First-principles data

SiGe (Cm) / LAK (remark: doubtful: it includes the strain energy of another functional's geometry) / ΔE vs. Pmma order 0.277 meV/atom